DFT results

Formula, Space group, Method, Remark, Energy of mixing from NaLaIn2Cl6 and NaLaLi2Cl6 in the R3 structure [meV/atom]
Cl6 In1 La1 Li1 Na1, #146, r2SCAN0+SOC, doubtful: the cell and its end members may not have kept one structure, 33.29